DFT results

## HgCd2 [I4/mmm]
r2SCAN+rVV10 results
intraband plasma frequency for a-axis polarisation: 8.14 eV
b-axis plasma frequency: 8.14 eV
plasma frequency for light polarized along c: 7.77 eV
ωp (maximum over directions): 8.14 eV

## AlSiCN [P3m1], temperature: 300, grain: 20
r²SCAN results
maximum directional lattice thermal conductivity at 300 K from the Boltzmann transport equation with r2SCAN: 333.97 W m-1 K-1
average lattice thermal conductivity κL at 300 K without isotope scattering (Boltzmann transport equation, r2SCAN): 308.68 W m-1 K-1
four-phonon (4ph) share of scattering among the phonons responsible for heat transport at 300 K from the Peierls–Boltzmann equation in r2SCAN: 1.6 %
MFP below which phonons contribute 50% of κ_lat at 300 K (r²SCAN, BTE): 452.2 nm
κ_lat along the a axis at 300 K from the phonon Boltzmann equation in r2SCAN: 333.97 W m-1 K-1
b-axis κl at T = 300 K obtained by solving the BTE with the r²SCAN functional: 333.97 W m-1 K-1

## AuAlO2 [P6_3/mmc], temperature: 300
Boltzmann equation in PET-MAD, on a structure that the potential relaxed and DFT didn't results
mean lattice thermal conductivity κL at 300 K (BTE, machine learning potential): 43.98 W m-1 K-1
lattice thermal conductivity (LTC) along the highest-LTC direction, MLFF-based BTE, 300 K: 45.05 W m-1 K-1
phonon thermal conductivity κph in the direction where it is lowest, from the Boltzmann equation with an ML potential at 300 K: 41.82 W m-1 K-1
lattice thermal conductivity anisotropy ratio κ_max/κ_min at 300 K (BTE, machine-learned potential): 1.08
average lattice thermal conductivity without isotope scattering at 300 K from the Boltzmann transport equation with a machine-learned interatomic potential: 44.01 W m-1 K-1
avg. phonon linewidth/frequency (300 K, BTE, ML potential): 0.75 %

## Er4Al [I4/mmm]
r²SCAN results
remark: 4f moments left out
net spin moment: 0.00 μB/atom